Calculated properties

Crystal, Space group, System, Theory, Remark, Formation energy [eV]
NbMoAlC, P63mc, "neutral V_Al defect, 32-atom supercell, referenced to the pure elements", PET-MAD-S 1.6 (machine-learned potential), -, 3.02
Hf3TaC2N2, Cmmm, "neutral V_Ta defect, 32-atom supercell, referenced to the pure elements", vdW-DF3-opt1, doubtful: it includes the strain energy of another functional's geometry, 2.67
Sc3Mn2PdGe3, Amm2, "neutral V_Sc defect (site 1 of 2), 36-atom supercell, referenced to the pure elements", DFT (PBEsol), not the ground state, 3.61
Ga3AlSb4, P-4m2, "neutral F_i defect, 32-atom supercell, referenced to the pure elements", DFT (r2SCAN), -, -2.40
AuAg2, I4/mmm, "neutral Ag_Au defect, 27-atom cell, Au-rich growth conditions", DFT-LDA, doubtful: it includes the strain energy of another functional's geometry, 0.11
In8P6AsSb, Pm, "neutral P vacancy (site 4 of 6), 32-atom cell, from the pure elements", BLYP+D3, doubtful: it includes the strain energy of another functional's geometry, 2.37
HfRh3Ge2, P63/mmc, "neutral Rh interstitial, 36-atom cell, from the pure elements", PET-MAD-S 1.6 (machine-learned potential), -, 1.37
La3Pt7Ag2, C2/m, "neutral V_La defect (20-fold site), 36-atom supercell, referenced to the pure elements", optPBE-vdW, doubtful: it includes the strain energy of another functional's geometry, 2.61